Computed values

According to GGA-PBEsol, Be3Hg3SeTe5 (P3m1, No. 156) (remark: without LO-TO splitting) has a highest-frequency Γ mode without LO–TO splitting of 506 cm-1.
At the PET-OMat-S (machine-learned potential) level, RuFe3Ga4 (P4/mmm, No. 123) (remark: without LO-TO splitting) shows a highest-frequency Γ mode without LO–TO splitting of 240 cm-1.
At the HSE06 hybrid DFT level, La2AlTe (R-3m, No. 166) (remark: without LO-TO splitting) shows a highest-frequency Γ mode without LO–TO splitting of 254 cm-1.
According to GGA-PBEsol, YAgS2 (C2/m, No. 12) (remark: without LO-TO splitting) has a highest-frequency Γ mode without LO–TO splitting of 316 cm-1.
At the PET-OMAD-S (machine-learned potential) level, Zn2GeSiN4 (I-4) (remark: without LO-TO splitting) shows a highest-frequency Γ mode without LO–TO splitting of 812 cm-1.
At the PET-OMat-S (machine-learned potential) level, Zn7S2Se2Te3 (C2/m, No. 12) (remark: without LO-TO splitting) shows a highest-frequency Γ mode without LO–TO splitting of 229 cm-1.
According to r2SCAN meta-GGA, NpI3 (P63/m, No. 176) (remark: not the ground state; doubtful; without LO-TO splitting) has a highest-frequency Γ mode without LO–TO splitting of 109 cm-1.
At the GGA-PBEsol level, Ba3ZnP2O (P4/mmm) (remark: without LO-TO splitting) shows a highest-frequency Γ mode without LO–TO splitting of 430 cm-1.
At the rVV10 level, Ga2Te2ClBr (Cm) (remark: without LO-TO splitting) shows a highest-frequency Γ mode without LO–TO splitting of 348 cm-1.
At the rVV10 level, C8H18N2O4 (C2/m, No. 12) (P = 2 GPa) (remark: without LO-TO splitting) shows a highest-frequency Γ mode without LO–TO splitting of 3073 cm-1.
At the PET-MAD-S 1.6 (machine-learned potential) level, Sr3MoSe6 (P21/c, No. 14) (remark: without LO-TO splitting) shows a highest-frequency Γ mode without LO–TO splitting of 226 cm-1.
At the PET-MAD-S 1.6 (machine-learned potential) level, MgZnLa2Sn2 (Immm) (remark: without LO-TO splitting) shows a highest-frequency Γ mode without LO–TO splitting of 224 cm-1.
According to optPBE-vdW, cubic Laves phase YCo2 (Fd-3m, No. 227) (remark: doubtful: the cell isn't fully relaxed; without LO-TO splitting) has a highest-frequency Γ mode without LO–TO splitting of 251 cm-1.
At the GFN1-xTB (tight binding) level, tetragonal PtS (ε_biax = +1.5% in the (001) plane, all other strains zero) (remark: doubtful: it relaxed to a cell whose proportions differ from the given one's by over 8%; without LO-TO splitting) shows a highest-frequency Γ mode without LO–TO splitting of 357 cm-1.
According to GGA-PBEsol, ordered Hf0.5Zr0.5Si (P4/mmm, No. 123) (uniaxial strain ε = +2% along [100]) (remark: without LO-TO splitting) has a highest-frequency Γ mode without LO–TO splitting of 369 cm-1.
At the SevenNet-l3i5 (machine-learned potential) level, ScBiSe3 (P21/m, No. 11) (remark: without LO-TO splitting) shows a highest-frequency Γ mode without LO–TO splitting of 254 cm-1.
At the r2SCAN+D3(BJ) level, C32H30O8S2 (P-1, No. 2) (P = 0.5 GPa) (remark: without LO-TO splitting) shows a highest-frequency Γ mode without LO–TO splitting of 3219 cm-1.
At the MACE-MPA-0 (machine-learned potential) level, GaAlBP3 (Imm2, No. 44) (remark: without LO-TO splitting) shows a highest-frequency Γ mode without LO–TO splitting of 488 cm-1.
At the EAM (force field) level, Co6PtNi (Pmm2, No. 25) (remark: without LO-TO splitting) shows a highest-frequency Γ mode without LO–TO splitting of 313 cm-1.
According to SevenNet-l3i5 (machine-learned potential), Cd2SnGeAs4 (I-42m) (remark: without LO-TO splitting) has a highest-frequency Γ mode without LO–TO splitting of 224 cm-1.
At the MACE-MPA-0 (machine-learned potential) level, Y2Sc3Ga2N7 (I4mm, No. 107) (remark: without LO-TO splitting) shows a highest-frequency Γ mode without LO–TO splitting of 673 cm-1.
According to PET-OMat-S (machine-learned potential), NbMoRuIr (F-43m, No. 216) (remark: without LO-TO splitting) has a highest-frequency Γ mode without LO–TO splitting of 171 cm-1.
According to MACE-MPA-0+D3(BJ) (machine-learned potential), Cs3Au2I (P4/mmm) (remark: without LO-TO splitting) has a highest-frequency Γ mode without LO–TO splitting of 78 cm-1.
According to GGA-PBEsol, Ge2SiN4 (Fd-3m) (-1.5% biaxial strain in the (001) plane) (remark: without LO-TO splitting) has a highest-frequency Γ mode without LO–TO splitting of 880 cm-1.